Simulation summary

## adsorbed Cu cluster of size n = 4 on Cu(111), lowest form found, unreacted with the surface
r²SCAN+rVV10 results
remark: this method missed its lab check
energy gain per atom on clustering of isolated adatoms (positive if clustering is favorable): 0.31 eV
dissociation energy for loss of one atom as an isolated adatom: 0.55 eV
energy per atom relative to the bulk metal: 0.64 eV
average binding energy per atom of the supported cluster, free-atom reference (positive = bound): 3.50 eV
E_2 + E_2 − E_N (adsorbed clusters, N the total number of atoms): 0.78 eV

## Al_4 cluster on the clean W-terminated WC(0001) surface, lowest form found, unreacted with the surface
RPBE results
remark: the same calculation in r2SCAN+rVV10 missed its lab check; a larger cell may hold a lower, longer shape
energy gain per atom on clustering of isolated adatoms (positive if clustering is favorable): 0.81 eV
dissociation energy for loss of one atom as an isolated adatom: 0.90 eV
energy per atom relative to the bulk metal: -0.43 eV
average binding energy per atom of the supported cluster, free-atom reference (positive = bound): 3.59 eV
E_2 + E_2 − E_N (adsorbed clusters, N the total number of atoms): 1.54 eV

## In_2/α-Al₂O₃(0001) (clean surface), lowest form found, unreacted with the surface
r²SCAN+rVV10 results
remark: this method missed its lab check
energy gain per atom on clustering of isolated adatoms (positive if clustering is favorable): 0.29 eV
dissociation energy for loss of one atom as an isolated adatom: 0.58 eV
average binding energy per atom of the supported cluster, free-atom reference (positive = bound): 2.08 eV

## a 2-atom Rh cluster on Si(100)-(2×1), with one OH and one H on each dimer, and every OH on the same side of the row, lowest form found, including any reaction with the surface
PBEsol results
remark: the same calculation in r2SCAN+rVV10 missed its lab check; may include a change of the surface itself; an atom lies within the surface; it reacts with the surface, and a lower structure may well be missing
energy gain per atom on clustering of isolated adatoms (positive if clustering is favorable): 0.13 eV

## a 3-atom W cluster on W(110), lowest form found, unreacted with the surface
RPBE results
remark: the same calculation in r2SCAN+rVV10 missed its lab check
energy gain per atom on clustering of isolated adatoms (positive if clustering is favorable): 0.20 eV
dissociation energy for loss of one atom as an isolated adatom: 0.39 eV
energy per atom relative to the bulk metal: 1.03 eV
average binding energy per atom of the supported cluster, free-atom reference (positive = bound): 6.63 eV

## Ir_3 adsorbed on pristine β-Mo₂N(001), lowest form found, unreacted with the surface
r²SCAN+rVV10 results
remark: this method missed its lab check; rests on an intact structure that is metastable against reacting with the surface; the slab's magnetism may be an artefact
energy gain per atom on clustering of isolated adatoms (positive if clustering is favorable): 0.01 eV
dissociation energy for loss of one atom as an isolated adatom: 0.74 eV
energy per atom relative to the bulk metal: 1.15 eV
average binding energy per atom of the supported cluster, free-atom reference (positive = bound): 6.43 eV

## Pd_4 cluster on TiN(111) with NH at 100% of the next-layer N sites, lowest form found, unreacted with the surface
RPBE results
remark: the same calculation in r2SCAN+rVV10 missed its lab check; an idealized termination
energy gain per atom on clustering of isolated adatoms (positive if clustering is favorable): 1.03 eV
dissociation energy for loss of one atom as an isolated adatom: 1.70 eV
average binding energy per atom of the supported cluster, free-atom reference (positive = bound): 1.56 eV
E_2 + E_2 − E_N (adsorbed clusters, N the total number of atoms): 2.70 eV

## 2-atom Co cluster on the bare TaC(100) surface, lowest form found, unreacted with the surface
r²SCAN+rVV10 results
remark: this method missed its lab check; its magnetic state differs between methods
energy gain per atom on clustering of isolated adatoms (positive if clustering is favorable): 0.62 eV
dissociation energy for loss of one atom as an isolated adatom: 1.24 eV
average binding energy per atom of the supported cluster, free-atom reference (positive = bound): 3.60 eV

## Re_5 cluster on monolayer WSe₂, lowest form found, unreacted with the surface
PBEsol results
remark: the same calculation in r2SCAN+rVV10 missed its lab check; rests on an intact structure that is metastable against reacting with the surface
energy gain per atom on clustering of isolated adatoms (positive if clustering is favorable): 3.55 eV
dissociation energy for loss of one atom as an isolated adatom: 5.07 eV
E_3 + E_2 − E_N (adsorbed clusters, N the total number of atoms): 5.89 eV

## a 5-atom Ir cluster on a free monolayer of MoS2, with one top S in 16 missing, lowest form found, unreacted with the surface
rev-vdW-DF2 results
remark: the same calculation in r2SCAN+rVV10 missed its lab check; each separated part has a vacancy of its own; rests on an intact structure that is metastable against reacting with the surface
energy gain per atom on clustering of isolated adatoms (positive if clustering is favorable): -0.09 eV
dissociation energy for loss of one atom as an isolated adatom: -0.79 eV
E_3 + E_2 − E_N (adsorbed clusters, N the total number of atoms): 0.46 eV

## Cu_5/Si₀.₅Ge₀.₅(100)-(2×1) with each surface dimer atom capped by one H, lowest form found, unreacted with the surface
rev-vdW-DF2 results
remark: the same calculation in r2SCAN+rVV10 missed its lab check; an atom lies within the surface; includes the cost of raising sunken adatoms to the surface; rests on an intact structure that is metastable against reacting with the surface
energy gain per atom on clustering of isolated adatoms (positive if clustering is favorable): 0.67 eV
dissociation energy for loss of one atom as an isolated adatom: 0.91 eV

## a 6-atom Ta cluster on bare TiC(100), lowest form found, unreacted with the surface
PBEsol results
remark: the same calculation in r2SCAN+rVV10 missed its lab check; a larger cell may hold a lower, longer shape
energy gain per atom on clustering of isolated adatoms (positive if clustering is favorable): 1.20 eV
energy per atom relative to the bulk metal: 1.37 eV
average binding energy per atom of the supported cluster, free-atom reference (positive = bound): 7.56 eV
E_4 + E_2 − E_N (adsorbed clusters, N the total number of atoms): 2.26 eV

## 2-atom Ir cluster on the bare GaN(10-10) surface, lowest form found, unreacted with the surface
r²SCAN+rVV10 results
remark: this method missed its lab check
energy gain per atom on clustering of isolated adatoms (positive if clustering is favorable): 1.02 eV
dissociation energy for loss of one atom as an isolated adatom: 2.04 eV
energy per atom relative to the bulk metal: 2.78 eV
average binding energy per atom of the supported cluster, free-atom reference (positive = bound): 4.80 eV

## Rh_4 cluster on a 1T-SnS₂ monolayer, lowest form found, unreacted with the surface
r²SCAN+rVV10 results
remark: this method missed its lab check; rests on an intact structure that is metastable against reacting with the surface; the flat form isn't level
energy gain per atom on clustering of isolated adatoms (positive if clustering is favorable): -0.47 eV
dissociation energy for loss of one atom as an isolated adatom: -0.36 eV
energy per atom relative to the bulk metal: 1.61 eV
average binding energy per atom of the supported cluster, free-atom reference (positive = bound): 4.17 eV
E_2 + E_2 − E_N (adsorbed clusters, N the total number of atoms): 0.34 eV

## 2-atom tungsten nucleus on clean θ-TaN(0001) (Ta-terminated), lowest form found, unreacted with the surface
RPBE results
remark: the same calculation in r2SCAN+rVV10 missed its lab check
energy gain per atom on clustering of isolated adatoms (positive if clustering is favorable): 0.41 eV
dissociation energy for loss of one atom as an isolated adatom: 0.83 eV
energy per atom relative to the bulk metal: 1.25 eV
average binding energy per atom of the supported cluster, free-atom reference (positive = bound): 6.41 eV

## a 4-atom Sb cluster on monolayer h-BN, lowest form found, unreacted with the surface
HSE06+D3(BJ)//r²SCAN+rVV10 results
remark: the same calculation in r2SCAN+rVV10 missed its lab check
energy gain per atom on clustering of isolated adatoms (positive if clustering is favorable): 2.21 eV
average binding energy per atom of the supported cluster, free-atom reference (positive = bound): 2.46 eV
E_2 + E_2 − E_N (adsorbed clusters, N the total number of atoms): 3.33 eV

## Ag4 cluster adsorbed on graphene, lowest form found, unreacted with the surface
rev-vdW-DF2 results
remark: the same calculation in r2SCAN+rVV10 missed its lab check
energy gain per atom on clustering of isolated adatoms (positive if clustering is favorable): 1.15 eV
dissociation energy for loss of one atom as an isolated adatom: 1.83 eV
energy per atom relative to the bulk metal: 1.43 eV
average binding energy per atom of the supported cluster, free-atom reference (positive = bound): 1.33 eV
E_2 + E_2 − E_N (adsorbed clusters, N the total number of atoms): 1.01 eV

## Cu_2 on the α-cristobalite SiO₂(101) surface, surface Cl concentration 4.9 nm⁻², lowest form found, unreacted with the surface
HSE06+D3(BJ)//r²SCAN+rVV10 results
remark: the same calculation in r2SCAN+rVV10 missed its lab check
energy gain per atom on clustering of isolated adatoms (positive if clustering is favorable): 1.03 eV
dissociation energy for loss of one atom as an isolated adatom: 2.07 eV
average binding energy per atom of the supported cluster, free-atom reference (positive = bound): 1.32 eV

## a 3-atom Ir cluster on Ge(100)-(2×1), with one H on each dimer atom, lowest form found, including any reaction with the surface
r²SCAN+rVV10 results
remark: this method missed its lab check; it reacts with the surface, and a lower structure may well be missing
energy gain per atom on clustering of isolated adatoms (positive if clustering is favorable): 0.97 eV
energy per atom relative to the bulk metal: 1.47 eV
average binding energy per atom of the supported cluster, free-atom reference (positive = bound): 6.11 eV

## 5-atom titanium cluster on the (110) surface of tantalum, lowest form found, unreacted with the surface
RPBE results
remark: the same calculation in r2SCAN+rVV10 missed its lab check
energy gain per atom on clustering of isolated adatoms (positive if clustering is favorable): 0.37 eV
dissociation energy for loss of one atom as an isolated adatom: 0.48 eV
energy per atom relative to the bulk metal: 0.01 eV
average binding energy per atom of the supported cluster, free-atom reference (positive = bound): 4.81 eV
E_3 + E_2 − E_N (adsorbed clusters, N the total number of atoms): 0.67 eV

## 3-atom Al cluster on Ru(0001), with a full layer of H in fcc hollows, lowest form found, unreacted with the surface
RPBE results
remark: the same calculation in r2SCAN+rVV10 missed its lab check; rests on an intact structure that is metastable against reacting with the surface
energy gain per atom on clustering of isolated adatoms (positive if clustering is favorable): 0.45 eV
dissociation energy for loss of one atom as an isolated adatom: 0.67 eV
energy per atom relative to the bulk metal: 0.37 eV
average binding energy per atom of the supported cluster, free-atom reference (positive = bound): 2.79 eV

## a 5-atom W cluster on β-Si3N4(10-10) with 4.5 NH2 and 4.5 NH per nm², lowest form found, unreacted with the surface
rev-vdW-DF2 results
remark: the same calculation in r2SCAN+rVV10 missed its lab check; may include a change of the surface itself; rests on an intact structure that is metastable against reacting with the surface
energy gain per atom on clustering of isolated adatoms (positive if clustering is favorable): 4.29 eV
dissociation energy for loss of one atom as an isolated adatom: 6.10 eV

## a 2-atom Mo cluster on bare monoclinic HfO2(-111), lowest form found, unreacted with the surface
HSE06+D3(BJ)//r²SCAN+rVV10 results
remark: the same calculation in r2SCAN+rVV10 missed its lab check; rests on an intact structure that is metastable against reacting with the surface
energy gain per atom on clustering of isolated adatoms (positive if clustering is favorable): 1.32 eV
dissociation energy for loss of one atom as an isolated adatom: 2.65 eV

## Cu_6 on bare wz-ZnO(10-10), lowest form found, unreacted with the surface
r²SCAN+rVV10 results
remark: this method missed its lab check
energy gain per atom on clustering of isolated adatoms (positive if clustering is favorable): 0.96 eV
dissociation energy for loss of one atom as an isolated adatom: 1.37 eV
energy per atom relative to the bulk metal: 1.07 eV
average binding energy per atom of the supported cluster, free-atom reference (positive = bound): 3.06 eV
E_4 + E_2 − E_N (adsorbed clusters, N the total number of atoms): 1.40 eV
E_3 + E_3 − E_N (adsorbed clusters, N the total number of atoms): 1.46 eV

## a 5-atom Ni cluster on Rh(111), lowest form found, unreacted with the surface
PBEsol results
remark: the same calculation in r2SCAN+rVV10 missed its lab check
energy gain per atom on clustering of isolated adatoms (positive if clustering is favorable): 0.52 eV
dissociation energy for loss of one atom as an isolated adatom: 0.86 eV
energy per atom relative to the bulk metal: 0.64 eV
average binding energy per atom of the supported cluster, free-atom reference (positive = bound): 4.82 eV
E_3 + E_2 − E_N (adsorbed clusters, N the total number of atoms): 1.16 eV

## 6-atom molybdenum cluster on the (111) surface of platinum, lowest form found, unreacted with the surface
RPBE results
remark: the same calculation in r2SCAN+rVV10 missed its lab check; rests on an intact structure that is metastable against reacting with the surface
energy gain per atom on clustering of isolated adatoms (positive if clustering is favorable): 0.42 eV
dissociation energy for loss of one atom as an isolated adatom: 0.59 eV
energy per atom relative to the bulk metal: 0.93 eV
average binding energy per atom of the supported cluster, free-atom reference (positive = bound): 4.72 eV
E_4 + E_2 − E_N (adsorbed clusters, N the total number of atoms): 0.62 eV
E_3 + E_3 − E_N (adsorbed clusters, N the total number of atoms): 0.23 eV

## 2-atom Zn cluster on the bare AlN(10-10) surface, lowest form found, unreacted with the surface
rev-vdW-DF2 results
remark: the same calculation in r2SCAN+rVV10 missed its lab check; a cluster changed between flat and heaped in this method; the heaped form may be barely stable, or a saddle
energy gain per atom on clustering of isolated adatoms (positive if clustering is favorable): -0.02 eV
dissociation energy for loss of one atom as an isolated adatom: -0.05 eV
energy per atom relative to the bulk metal: 0.38 eV
average binding energy per atom of the supported cluster, free-atom reference (positive = bound): 0.73 eV

## a 2-atom Cu cluster on monolayer MoSe2, lowest form found, unreacted with the surface
rev-vdW-DF2 results
remark: the same calculation in r2SCAN+rVV10 missed its lab check
energy gain per atom on clustering of isolated adatoms (positive if clustering is favorable): 0.47 eV
dissociation energy for loss of one atom as an isolated adatom: 0.93 eV
energy per atom relative to the bulk metal: 1.88 eV
average binding energy per atom of the supported cluster, free-atom reference (positive = bound): 1.72 eV

## a 4-atom Mo cluster on Ti(0001), lowest form found, unreacted with the surface
r²SCAN+rVV10 results
remark: this method missed its lab check; rests on an intact structure that is metastable against reacting with the surface; the slab's magnetism may be an artefact
energy gain per atom on clustering of isolated adatoms (positive if clustering is favorable): 0.76 eV
dissociation energy for loss of one atom as an isolated adatom: 1.15 eV
energy per atom relative to the bulk metal: 1.17 eV
average binding energy per atom of the supported cluster, free-atom reference (positive = bound): 4.81 eV
E_2 + E_2 − E_N (adsorbed clusters, N the total number of atoms): 1.28 eV

## 4-atom cobalt cluster on the (110) surface of molybdenum, lowest form found, unreacted with the surface
r²SCAN+rVV10 results
remark: this method missed its lab check
energy gain per atom on clustering of isolated adatoms (positive if clustering is favorable): 0.28 eV
dissociation energy for loss of one atom as an isolated adatom: 0.54 eV
average binding energy per atom of the supported cluster, free-atom reference (positive = bound): 4.51 eV
E_2 + E_2 − E_N (adsorbed clusters, N the total number of atoms): 0.58 eV

## 4-atom Ta cluster on clean W₂N(001) in the tetragonal β-Mo₂N structure type, lowest form found, unreacted with the surface
RPBE results
remark: the same calculation in r2SCAN+rVV10 missed its lab check; rests on an intact structure that is metastable against reacting with the surface; the surface is metastable, as it has a lower form
energy gain per atom on clustering of isolated adatoms (positive if clustering is favorable): 0.75 eV
dissociation energy for loss of one atom as an isolated adatom: 1.63 eV
energy per atom relative to the bulk metal: 0.94 eV
average binding energy per atom of the supported cluster, free-atom reference (positive = bound): 6.54 eV
E_2 + E_2 − E_N (adsorbed clusters, N the total number of atoms): 2.26 eV